DFT results

Within HSE06, tetragonal Cs2H2S (P4mm, No. 99) is found to have a computed energy band gap of 3.73 eV.

Rb3HfBiS2 (Imm2) was studied in r²SCAN with spin-orbit coupling, where its r2SCAN+SOC band gap equals 1.60 eV.

Ruddlesden-Popper Ba2O4Zr was studied in r2SCAN, where its high-frequency dielectric constant equals 4.15, its lowest optical phonon frequency at Γ equals 83 1/cm, its maximum phonon frequency ω_max at Γ (with NAC) equals 643 1/cm and its average frequency of the IR-active modes equals 123 1/cm.

orthorhombic AgCl3Mg (Cmcm, No. 63) was studied in r2SCAN, where its high-frequency dielectric constant equals 3.47, its lowest optical phonon frequency equals 42 1/cm, its maximum phonon frequency ω_max at Γ (with NAC) equals 371 1/cm and its in-phase vibration frequency of Ag and its periodic replicas equals 67 1/cm.